Simulation summary

DFT (r2SCAN) predicts that VMnP<sub>2</sub> [Pmc2<sub>1</sub>] has an elastic stiffness constant C<sub>44</sub> of 127 GPa, an elastic stiffness constant C<sub>55</sub> of 132 GPa and an elastic stiffness constant C<sub>66</sub> of 77.9 GPa. DFT (r2SCAN) gives CuAu<sub>2</sub> [I4/mmm] a Cu-site V<sub>zz</sub> of -0.70 ×10²¹ V/m², a Cu quadrupolar asymmetry parameter η<sub>Q</sub> of 0.00, a magnitude of the Cu quadrupole coupling constant of 3.73 MHz and a highest nuclear quadrupole resonance frequency of copper of 1.86 MHz. r²SCAN+rVV10 predicts that Sr<sub>2</sub>Pd<sub>3</sub>Bi<sub>4</sub> [Fmmm] has a lightness in the CIE L*a*b* color space of 75, a redness (a*) of 2, a b* value of -1 and a colour coordinate C* (CIELAB) of 2. DFT (r2SCAN) predicts that BiZnO<sub>2</sub>F [P4mm] has an elastic stiffness constant C<sub>11</sub> of 154 GPa, an elastic stiffness constant C<sub>12</sub> of 102 GPa, an elastic stiffness constant C<sub>13</sub> of 37.7 GPa, an elastic stiffness constant C<sub>33</sub> of 66.5 GPa, an elastic stiffness constant C<sub>44</sub> of 16.6 GPa and an elastic stiffness constant C<sub>66</sub> of 85.0 GPa. r²SCAN+U gives K<sub>2</sub>ScNp<sub>3</sub>O<sub>12</sub> [C2/m] a mean Bader charge on potassium atoms of 0.93 e, a mean Bader charge on scandium atoms of 2.16 e, a mean Bader charge on neptunium atoms of 2.91 e and a mean Bader charge on oxygen atoms of -1.06 e. In the lab, BaCa2(CO3)2F2 (Cmcm) shows a refractive index of 1.612 (podlesnoite, at 589 nm, middle principal value). r²SCAN shifted to the HSE06 gap predicts that podlesnoite (BaCa<sub>2</sub>(CO<sub>3</sub>)<sub>2</sub>F<sub>2</sub>) has a long-wavelength limit of the optical refractive index n<sub>∞</sub> of 1.61, a clamped-ion dielectric permittivity ε(∞) of 2.59, a refractive index at 589 nm of 1.62, an optical anisotropy Δn in the long-wavelength limit of 0.125, a birefringence value (Δn) at λ = 589 nm of 0.131 and a V<sub>d</sub> of 72. DFT (r2SCAN) predicts that VNi<sub>6</sub>Al [P4/mmm] has an avg. Bader vol. (V) of 8.9 Å3, an avg. Bader vol. (Ni) of 12.1 Å3 and an avg. Bader vol. (Al) of 5.2 Å3. DFT (r2SCAN) gives V<sub>6</sub>SnP [Pm-3] a mean Bader charge on vanadium atoms of 0.48 e, a mean Bader charge on tin atoms of -1.28 e and a mean Bader charge on phosphorus atoms of -1.58 e.